DFT results

| crystal | symmetry | case | method | remark | result | observed |
|---|---|---|---|---|---|---|
| triclinic Sr₆Si₄Sb₇Se | P-1 | dopant pair: middle | rev-vdW-DF2 | doubtful: it includes the strain energy of another functional's geometry | interaction energy of the pair (negative for attraction) 0.004 eV | - |
| (1 1 0) orthorhombic Ru₂CoCu surface | Pmmm | thickness t = 4.2 Å | PW91 | doubtful | density of states within about 0.2 eV of the Fermi level 1.330 states/eV per atom | - |
| Pb | - | (0001) film, about 15 Å thick, with Sn for the outermost Pb | DFT (PBEsol) | - | density of states within about 0.2 eV of the Fermi level 0.650 states/eV per atom | - |
| LiCoO2 | P63mc | (11-20) surface, 5.7 Å film | WC | - | work function 4.6 eV | LiCoO2 (R-3m): work function = 4.36 eV (p-type) |
| rhombohedral Sb₂SSeTe | R3m | sheet, N = 2 layers | r2SCAN+D4 | doubtful | ionization energy 6.0 eV | - |
| FeNiB | Fmmm | (110) surface, 5.3 Å film | DFT-LDA | doubtful: it includes the strain energy of another functional's geometry | surface energy 3.3 J/m² | - |
| orthorhombic ordered Hf₀.₅Ti₀.₅Si | Pmc2₁ | - | DFT-LDA | - | lattice constant a 3.665 Å; lattice constant b 10.10 Å; lattice constant c 6.632 Å | - |
| (0 1 0) orthorhombic Ca₂ZnSn surface | Amm2 | thickness t = 4.4 Å | DFT-LDA | - | work function 2.6 eV | - |